Computed values

Formula & Case & Theory & Remark & Isotropic ⁹⁵Mo hyperfine coupling a [MHz] & Axial ⁹⁵Mo hyperfine coupling b (A∥ = a + 2b) [MHz] \\
\hline
monoclinic hafnium oxide & molybdenum interstitial (Mo$_{\mathrm{i}}$), charge -1, spin 1/2, about C1 symmetry, nucleus: Mo with 5 O at 2.12 to 2.36 Å and 3 Hf at 2.53 to 2.82 Å, part of the defect and with the most spin & r2SCAN on HSE06 geometries & transition-metal guests' couplings missed their lab check; the orbital term is left out, and may be large & 76.2 & 21.9 \\